Simulation summary

rock-salt TbAs (100) contact to orthorhombic Na2PtO2 (010) by r2SCAN+rVV10 with HSE06 band edges (remark: this method failed a lab check: a barrier's change between two metals on one substrate; 4f levels left out) -> Schottky barrier height for electrons 1.47 eV, Schottky barrier height for holes 1.71 eV
Fm-3m TbN(100) on Pm-3m BaSnO3(110) by r2SCAN+rVV10 with HSE06 band edges (remark: 4f levels left out) -> valence band offset ΔE_v (positive if lower in BaSnO3) 2.62 eV, conduction band offset ΔE_c (positive if lower in BaSnO3) 0.766 eV
a-HfO1.71N0.19/GaN by r2SCAN (remark: a learned potential made the glass) -> density of the insulating layer 9.21 g cm⁻³, high-frequency dielectric constant of the insulator 4.43
AlN/AlxGa1−xN (x = 0.6875), (10−10) orientation, at the in-plane lattice constant of AlN by HSE06 with spin–orbit coupling (remark: this method failed a lab check: barrier for holes) -> valence band offset ΔE_v (positive if lower in Al0.6875Ga0.3125N) -0.285 eV
BaZr0.25Sn0.75O3/SrZrO3 on SrZrO3(001) by a dielectric-dependent hybrid with spin–orbit coupling -> valence band offset ΔE_v (positive if lower in SrZrO3) -0.0303 eV, theoretical band gap of BaZr0.25Sn0.75O3 4.80 eV, theoretical band gap of SrZrO3 5.93 eV
cubic Li2S (111)/fluorite ThO2 (111) heterostructure by r2SCAN+rVV10 with HSE06 band edges -> valence band offset ΔE_v (positive if lower in ThO2) 1.11 eV, conduction band offset ΔE_c (positive if lower in ThO2) -0.595 eV
GaSb (110) covered by CoSi by r2SCAN -> interface energy 1.67 J m⁻²
monoclinic Y2SiO5 (11-1)/TiSi2-type RuAl2 (001) heterostructure, fit 2 by r2SCAN+rVV10 with HSE06 band edges -> valence band offset ΔE_v (positive if lower in RuAl2) -4.68 eV, conduction band offset ΔE_c (positive if lower in RuAl2) 1.29 eV